Calculations on Cu<sub>3</sub>AgNa<sub>2</sub>Cl<sub>6</sub> (P31m) with PBE+rVV10L (remark: doubtful: it includes the strain energy of another functional's geometry) yield a ΔE<sub>mix</sub> vs. P3m1 AgCuCl<sub>2</sub> and P3m1 NaCuCl<sub>2</sub> of -3.895 meV atom⁻¹.